Calculated properties

Calculations on Cr2SiO5 [P-1] with HSE06 yield a calculated VBM–CBM gap of 4.4 eV. With r2SCAN+U, we obtain for Cu2Be4O5 [C2] a volume of 8 Å3/atom.